DFT results

Compound; Space group; Method; Remark; Relative energy E_rel (reference: P63/mmc ordering) [meV/atom]
ordered Na0.5Li0.5Se; P-6m2; HSEsol; doubtful: it includes the strain energy of another functional's geometry; -9.830